First-principles data

Calculations on the etch step (*O)3Si(CH3) + H2O(g) → (*O)3Si(OH) + CH4(g) (H2O replacing CH3) on a-SiO2 with a surface Si-CH3 concentration of 4.1 × 10¹⁴ cm⁻² (four-coordinate Si site, Si-O = 1.62/1.64/1.67 Å and Si-C = 1.85 Å in the initial state, 1.85 Å bond dissociates, 1.45 nm² periodic cell) with rev-vdW-DF2//r2SCAN+rVV10 (remark: r2SCAN+rVV10 missed its lab check on barriers; may include the release of crowding strain; one patch of a glass that a learned potential made; one site of one small amorphous model) yield a forward barrier from the adsorbed state of 2.00 eV, a transition-state energy minus the sum of the isolated reactant energies of 1.66 eV and a reverse barrier from the adsorbed products of 3.01 eV.